DFT results

Formula & Space group & Method & Volume [Å³ per atom] \\
\hline
Ru2CuAl3 & P4/mmm, tetragonal & hybrid DFT (HSE06) & 13 \\
Bi2TeS & R3m, rhombohedral & DFT-LDA & 28 \\